First-principles data

We ran r2SCAN+rVV10//rev-vdW-DF2 on the reaction BHOH* → BOH* + H* on Mo(111) (remark: the same calculation in rev-vdW-DF2 missed its lab check) and found that its activation barrier relative to the adsorbed reactant is 0.23 eV.
We ran r2SCAN+rVV10//rev-vdW-DF2 on scission of surface-bound CH3C(C)CHCC into surface-bound CH3C(C)CHC and a carbon adatom on Ru(0001) (remark: the same calculation in rev-vdW-DF2 missed its lab check) and found that its activation barrier relative to the adsorbed reactant is 1.27 eV.